We ran DD-PBE0 on HSE06 geometries on the Mg–vacancy complex (Mg_Si–V_O) in quartz (silica) (#154) (charge +1, spin 1/2, about C1 symmetry, nucleus: O with 1 Si at 1.57 Å and 1 Mg at 1.80 Å, 2.82 Å from the atom with the most spin) (remark: HSE06, which gave the structure, may spread the hole too far) and found that its isotropic ¹⁷O hyperfine coupling a is -8.92 MHz, its axial ¹⁷O hyperfine coupling b (A∥ = a + 2b) is -3.45 MHz, its quadrupole coupling eQVzz/h of ¹⁷O is -2.65 MHz and its net spin on the atom (in its Voronoi cell) is 0.018 electrons. When interstitial N in InGaZnO4 (P2/m) (Ga and Zn ordered in rows, charge +1, spin 1, about Cs symmetry, nucleus: O with 1 Zn at 2.00 Å and 3 In at 2.14 to 2.17 Å, 2.84 Å from the atom with the most spin, mean of 2 alike) is calculated with DD-PBE0 on HSE06 geometries (remark: this charge is never the stable one), the isotropic ¹⁷O hyperfine coupling a is -3.78 MHz, the axial ¹⁷O hyperfine coupling b (A∥ = a + 2b) is -2.00 MHz, the quadrupole coupling eQVzz/h of ¹⁷O is 0.92 MHz and the net spin on the atom (in its Voronoi cell) is 0.026 electrons.